With r²SCAN, we obtain for CaMnHf2Se6 (space group #146) a crystallographic density D_x of 6.09 g/cm3, a formation energy ΔE_cp relative to the most competing phases of 81 meV per atom and a cohesive energy (E_coh) of 4.83 eV per atom.
Calculations on YRuO4 (space group #13) with HSE yield a theoretical E_g^dir of 2.55 eV.
With r²SCAN, we obtain for La2ScN3 (space group #12) an E_form of -1.7 eV per atom.
Calculations on Ti2Co2NiCuIn2 (space group P-4m2) with r²SCAN yield a crystallographic density D_x of 8.23 g/cm3, a formation energy ΔE_cp relative to the most competing phases of 12 meV per atom, a cohesive energy (E_coh) of 4.30 eV per atom and a total density of states (TDOS) at E_F of 0.44 per eV per atom.
With an optimally tuned hybrid with spin-orbit coupling, we obtain for perovskite YGaO3 a theoretical band gap of 6.5 eV.
With r²SCAN, we obtain for Lu4O5 (space group I4cm) (remark: the magnetic order is undecided) a maximum on-site magnetic moment of 0.08 Bohr magnetons and a magnetic polarization J of 0.08 T.
With r2SCAN+rVV10, we obtain for the (101) surface of NaAlO2 (space group I-42d) a surface energy γ of 1.6 J m-2.
With r2SCAN+U, we obtain for NiZrO3 (space group Pnma) an E_form of -2.7 eV per atom.
With r²SCAN, we obtain for NaFeSe2 (space group #70) a V/N of 26 Å³/atom.
Calculations on ZnGaAsO (space group #29) (no spin) with r2SCAN+rVV10 yield a theoretical band gap of 0.0 eV.
With r²SCAN, we obtain for ScGa3N4 (space group P3m1) a net magnetization of 0.0 μ_B/atom.
Calculations on PtAu2O5 (space group #14) with r²SCAN yield a theoretical E_g^dir of 0.29 eV.